Ti$_{2}$CH$_{2}$ [P$\bar{3}$m1] was studied in optB86b-vdW, where its magnetic moment equals 0.00 μB per atom.
Ti$_{4}$O$_{5}$ [I4/m] was studied in r2SCAN+U, where its cell volume per atom equals 10.6 Å³/atom.
Within r2SCAN+rVV10, CsFe$_{3}$Te$_{3}$ [P$\bar{3}$] is found to have a largest atom-resolved magnetic moment of 3.06 μ_B, a net magnetization of 0.00 T and an energy change from FM to the most stable non-FM ordering of -39 meV per magnetic atom.
PdPo$_{7}$O$_{16}$ [C2] was studied in HSE, where its calculated energy gap equals 2.33 eV.
Within r²SCAN, tetragonal ordered LiGa0.5Al0.5Si [#115] is found to have a calculated energy gap of 0.35 eV.
Within r2SCAN, from the optical spectrum, Ca$_{4}$LaIr [I4/m] is found to have an intraband plasma energy ħω_p of 2.82 eV.
Within r²SCAN, Dy$_{3}$PaNi$_{4}$B$_{16}$ [I$\bar{4}$m2] is found to have a ΔH$_{f}$ of -0.64 eV atom⁻¹.
CuAu-ordered InGaP$_{2}$ [P$\bar{4}$m2] (temperature: 300) was studied in Boltzmann equation in r2SCAN, where its avg. lattice thermal conductivity (LTC) at 300 K with the r2SCAN meta-GGA equals 59.3 W/(m K), its lattice thermal conductivity along the least conductive direction at 300 K (BTE, r2SCAN) equals 52.85 W/(m K), its max/min LTC anisotropy at 300 K (DFT-r2SCAN + BTE) equals 1.18, its average relative linewidth ⟨Γ/ω⟩ at 300 K from the r2SCAN phonon Boltzmann equation equals 0.30 % and its ratio of coherence conductivity κ$_{c}$ to total lattice thermal conductivity κ$_{L}$ at 300 K (BTE with the r2SCAN functional) equals 0.00 %.